a-Si₃N₄ surface bearing 4.3 NH₂ groups and 4.3 NH groups per nm², WCl5 adsorbed on a full inhibitor layer of acetylacetone (enol) (bound by Hacac + NH2* → C5H7O2* + NH3; 3.4 per nm²), 1.16 nm² surface unit cell | r²SCAN+rVV10 (remark: one patch of a glass that a learned potential made; the slab has a lower form) | shortest distance from the molecule's W to an inhibitor's O: 1.98 Å | elevation of the precursor's W above the highest non-hydrogen atom of the undisturbed layer: 1.6 Å | q_Bader of the adsorbed molecule: -0.19 e